Simulation summary

ZrSnSe₄ (space group P3m1) | PET-OMat-S+D3(BJ) (machine-learned potential) | volume: 25.3 Å³/atom
FePtNi2 (space group Pmm2) | MACE-MPA-0 (machine-learned potential) | shear modulus (Hill average): 96.10 GPa | Young's modulus (Hill average): 250.6 GPa | highest zone-centre vibration of the computed cell: 249.3 cm⁻¹ | Poisson's ratio (Hill average): 0.304 | longitudinal speed of sound in a polycrystal: 5.284 km/s | transverse speed of sound in a polycrystal: 2.806 km/s
Sr₂MnWO₆ (space group Fm3̄m) | DFT-PBEsol | formation energy: -2.53 eV/atom
ZrTiN₂ (space group P3̄m1), 2/2 SL | DFT (LDA) | density of states within about 0.4 eV of the Fermi level: 0.353 states/eV per atom